## a free-standing (010) film of 6 cation layers cut from polar orthorhombic (Pca21) HfO2, polar axis c, with 3 H2O taken up on each face per 26 Å² cell
PBEsol on r2SCAN+rVV10 geometries results
remark: the same calculation in r2SCAN+rVV10 missed its lab check; the bare film is only metastable
ΔE_ads per H₂O vs. the bare slab (exothermic if negative): -1.371 eV

## orthorhombic Hf0.5Zr0.5O2(100) on amorphous SiO2, Zr atom (bonded to 6 O at 2.02 to 2.33 Å; 2.3 Å from the defect's centre; 1.5 Å into the orthorhombic Hf0.5Zr0.5O2 from the interface) at an O vacancy (charge 0; 0.4 Å into the orthorhombic Hf0.5Zr0.5O2 from the interface) in a stack
r2SCAN ΔSCF on HSE06 geometries results
remark: atoms' shifts narrowly missed their lab check; one small model of the interface; the alloy is an ordered stand-in
Zr 3d CLS referenced to the mean line inside the orthorhombic Hf₀.₅Zr₀.₅O₂ without the defect: 0.11 eV

## (Ga, P):Hf₀.₅Zr₀.₅O₂, antipolar orthorhombic Pbca, Ga/(all cations) = 3.12%, P/(all cations) = 3.12%, no applied stress, one SQS realization with cell contents Hf₁₅Zr₁₅GaPO₆₄
r2SCAN+rVV10 results
mean Bader net atomic charge on gallium: 2.02 e
mean Bader net atomic charge on hafnium: 2.73 e
mean Bader net atomic charge on zirconium: 2.69 e
mean Bader net atomic charge on phosphorus: 3.83 e
mean Bader net atomic charge on oxygen: -1.36 e

## bare m-ZrO₂(1̄11), gain peak (mostly the antisymmetric deformation of CH3 bonded to N; the lower in wavenumber of 2 such) in the infrared difference spectrum (after less before, reacting groups only, field normal to the surface, 20 cm-1 line width) of the step SiMe3(NMe2) → SiMe3* + NMe2*, in-plane cell area of 1.3 nm²
r2SCAN+rVV10 results
remark: such values missed their lab check in r2SCAN+rVV10; the product may have lower forms
band position (harmonic approximation): 1509 cm^-1

## AlN (wurtzite), Ca content 16.7% and Ge content 16.7% of cation sites, stress-free, one Al₃₂Ca₈Ge₈N₄₈ SQS, homogeneous ferroelectric reversal along the path through the layered-hexagonal nonpolar reference
r2SCAN+rVV10 results
remark: not checked against measurements
transition-state energy for polarization switching, relative to the initial polar state: 299.3 meV per formula unit
reaction energy of polarization switching, E_final − E_initial, without dopant rearrangement: -10.7 meV per formula unit
ferroelectric polarization Ps along c, half of the total reversal 2P_s: 126.0 μC cm⁻²

## amorphous gallium-zinc oxide (5:1 Ga:Zn), O atom (bonded to 3 Ga; 2.79 Å from the defect) at an O vacancy (charge 0; the missing O was bonded to 2 Ga and 1 Zn; nearest metals Ga at 1.6 Å, Ga at 1.6 Å, Zn at 2.3 Å, Ga at 2.9 Å and Ga at 3.2 Å)
r2SCAN results
remark: not checked against measurements; a learned potential made the glass; with the core hole its sign may differ
O 1s BE shift (initial state only) vs. mean O BE of the defect-free film: 0.17 eV
O 1s BE shift (initial state only, same atom, defective minus pristine): -0.10 eV

## MoOBr₄* → MoOBr₃* + Br* on the Si-terminated Mo₅Si₃(110) surface
r2SCAN+rVV10//rev-vdW-DF2 results
remark: the same calculation in rev-vdW-DF2 missed its lab check
intrinsic activation energy of the surface step, from the adsorbed reactant: 0.09 eV
apparent activation barrier, referenced to the gas-phase reactant: -4.13 eV

## cubic GaAs, Ga_As–B_Ga, -1 charge state, S = 1/2, symmetry close to Cs
r2SCAN on HSE06 geometries results
total net spin on arsenic atoms: 0.41 electrons
total net spin on boron atoms: 0.00 electrons
total net spin on gallium atoms: 0.60 electrons

## amorphous indium-gallium oxide (1:2 In:Ga), O atom (bonded to 1 In and 2 Ga; 3.64 Å from the defect) at an O vacancy (charge 0; the missing O was bonded to 2 In and 2 Ga; nearest metals In at 1.8 Å, Ga at 2.1 Å, Ga at 2.1 Å, In at 2.6 Å and Ga at 3.3 Å)
LAK on r2SCAN geometries results
remark: such values missed their lab check; a learned potential made the glass
¹⁷O QCC (C_Q): 6.49 MHz

## the reaction Rh(acac)3* → Rh(CH3C(O)CHC(CH2)O)(acac)2* + H* on Rh(211) precovered with 5.6 Al per nm², 1.78 nm² cell, acac: acetylacetonate
harmonic transition-state theory on RPBE//rev-vdW-DF2 results
remark: may be too fast, as any rise to the separated fragments isn't counted
log10 of the probability of reaction per surface impingement from the gas at 300 °C: -14.1

## C in Fd3̄m, Cᵢ–Be_C, charge -1, spin 1/2, about C1 symmetry, nucleus: Be with 5 C at 1.59 to 1.82 Å, part of the defect, 1.59 Å from the atom with the most spin
PBEsol on HSE06 geometries results
remark: this charge is never the stable one
isotropic hyperfine coupling constant for ⁹Be: 2.09 MHz
dipolar hyperfine coupling constant T of ⁹Be (A∥ = a_iso + 2T): -0.78 MHz
⁹Be quadrupole coupling constant: 1.17 MHz
∫(ρ↑ − ρ↓) dV over the atom's Voronoi cell: 0.014 electrons

## CH₃N(CH₂)CH₂CH₂N on the Al-terminated (101̄1) surface of Ni₂Al₃
r2SCAN+rVV10//rev-vdW-DF2 results
remark: the same calculation in rev-vdW-DF2 missed its lab check
formation energy relative to CH₄(g), NH₃(g) and H₂(g): 1.97 eV